Computed values

According to r2SCAN+rVV10, melt-quenched amorphous 46.1SnO2–21.2In2O3–32.7SiO2 (mol%) (remark: a learned potential made the glass) has a density of 5.57 g/cm³.

At the r²SCAN level, amorphous W78Ca22 (remark: a learned potential made the glass; the alloy has partly unmixed; this method failed its lab check) shows a total thermal conductivity at 300 K of 4.50 W/(m K), an electronic thermal conductivity at 300 K of 4.08 W/(m K) and a vibrational thermal conductivity at 300 K of 0.42 W/(m K).